Calculated properties

Task: estimate the r2SCAN meta-GGA result for the cesium sodium yttrium chloride CsNa<sub>2</sub>YCl<sub>6</sub> (R3, no. 146) (remark: doubtful).
Answer: harmonic mean of the directional hole effective masses 3.067 m_e

Task: estimate the DFT (PBEsol) result for LiPbSeI (R3m).
Answer: harmonic mean of the directional hole effective masses 0.680 m_e, G<sub>VRH</sub> 15.38 GPa, aggregate Young's modulus Y (VRH) 39.47 GPa, elastic stiffness coefficient c<sub>11</sub> 50.54 GPa and elastic stiffness coefficient c<sub>12</sub> 20.79 GPa

Task: estimate the r2SCAN meta-GGA result for the barium aluminum tin oxide BaAl<sub>2</sub>SnO<sub>6</sub> (R-3, no. 148).
Answer: harmonic mean of the directional hole effective masses 1.748 m_e and maximum phonon frequency at Γ (simulation cell) 638.6 1/cm

Task: estimate the r2SCAN meta-GGA result for AgLa2C3O9F (P-6m2) (remark: doubtful).
Answer: harmonic mean of the directional hole effective masses 2.005 m_e